Within r2SCAN+rVV10, monoclinic AgBr5Pd (space group C2/c) is found to have a formation enthalpy of -0.30 eV atom⁻¹.

Mn4As6S3 (space group R3m) was studied in r²SCAN, where its formation enthalpy equals -0.38 eV atom⁻¹.

Within r²SCAN, orthorhombic AuSiY (space group Pmmm) is found to have a formation enthalpy of -0.89 eV atom⁻¹.

Within r²SCAN, tetragonal AuCs4Se (space group I4_1/amd) is found to have a formation enthalpy of -0.73 eV atom⁻¹.

Within r²SCAN, monoclinic B2Cu2O6Zn (space group P2_1/c) is found to have a formation enthalpy of -1.73 eV atom⁻¹.

K2Mg2Nb4O13 (space group C2/m) was studied in r²SCAN, where its formation enthalpy equals -2.88 eV atom⁻¹.

tetragonal La4Mg (space group I4/m) was studied in r²SCAN, where its formation enthalpy equals -0.03 eV atom⁻¹.

monoclinic Ag2Br8Ca3 (space group C2/m) was studied in r2SCAN+rVV10, where its formation enthalpy equals -1.70 eV atom⁻¹.

Within r2SCAN+rVV10, orthorhombic BrCl2ORb5 (space group Immm) is found to have a formation enthalpy of -1.81 eV atom⁻¹.

tetragonal MgPt5Si (space group P4/mmm) was studied in r²SCAN, where its formation enthalpy equals -0.69 eV atom⁻¹.

monoclinic Ge4Nb3Y2 (space group P2_1/c) was studied in r²SCAN, where its formation enthalpy equals -0.81 eV atom⁻¹.

triclinic GeRb2Se3 (space group P-1) was studied in r2SCAN+rVV10, where its formation enthalpy equals -1.03 eV atom⁻¹.

Within r²SCAN, MgCu2In (space group Fm-3m) is found to have a formation enthalpy of -0.09 eV atom⁻¹.

Within r²SCAN, Mg3AgZn (space group Pmmn) is found to have a formation enthalpy of -0.09 eV atom⁻¹.

Within r²SCAN, orthorhombic MoNa2O8PYb (space group Ibca) is found to have a formation enthalpy of -2.61 eV atom⁻¹.

Within r²SCAN, tetragonal LiOPuTe (space group P4/nmm) is found to have a formation enthalpy of -2.24 eV atom⁻¹.